tetragonal AuAg2Zn (I4/mmm, tetragonal) was studied in PET-OMAD-S (machine-learned potential) (remark: without LO-TO splitting), where its highest zone-center phonon equals 165 cm⁻¹.

Within HSE06, rhombohedral NaPt2Se3 (R-3m, rhombohedral) is found to have a theoretical band gap of 1.47 eV.

rhombohedral GeSbSe3 (R-3, rhombohedral) was studied in HSEsol, where its theoretical smallest direct gap equals 0.210 eV.

Within optB88-vdW, orthorhombic Li2TiSe3 (Imm2, orthorhombic) is found to have a theoretical band gap of 1.52 eV.

tetragonal Ga2AlN3 (I-4m2, tetragonal) (+0.8% axial strain in the [110] direction) was studied in PET-OMAD-S (machine-learned potential), where its volume equals 11.1 Å³ per atom.

Within SevenNet-l3i5 (machine-learned potential), cubic TiV3CN3 (Pm-3m, cubic) is found to have a shear modulus (Hill average) of 88.93 GPa, a Young's modulus (Hill average) of 241.7 GPa, an elastic constant C11 of 524.8 GPa, an elastic constant C12 of 166.3 GPa, an elastic constant C44 of 53.33 GPa and a Poisson's ratio (Hill average) of 0.359.

CuHg2InS4 (Cm) was studied in PBEsol (remark: without LO-TO splitting), where its highest zone-center phonon equals 313 cm⁻¹.

trigonal Sn2Se3Te (P3m1, trigonal) was studied in rev-vdW-DF2 (remark: without LO-TO splitting), where its highest zone-center phonon equals 222 cm⁻¹.